| Compound | Case | Theory | Remark | Isotropic ²⁵Mg hyperfine coupling a [MHz] | Axial ²⁵Mg hyperfine coupling b (A∥ = a + 2b) [MHz] |
|---|---|---|---|---|---|
| MgO (magnesium oxide) | Nb replacing Mg (Nb_Mg), charge +2, spin 1/2, about D4h symmetry, nucleus: Mg with 6 O at 2.05 to 2.15 Å, 3.04 Å from the atom with the most spin, mean of 4 alike | HSE06 | the isotropic part lacks core polarization | -0.91 | -0.15 |